{"formula": "GeHfN₈Si₄", "sg": "No. 82", "xc": "PET-OMat-S (machine-learned potential)", "elastic-constant Debye temperature TD [K]": 622.1}